Computed values

OFR2 gives BiIn<sub>5</sub>Au<sub>6</sub> (space group R32) (+4.5% uniaxial strain along [1-100], other dimensions held) a density of states within about 0.4 eV of the Fermi level of 0.396 states/eV per atom. optB88-vdW predicts that Au7In2Ga2 (space group C2/m) has a density of states within about 0.4 eV of the Fermi level of 0.283 states/eV per atom.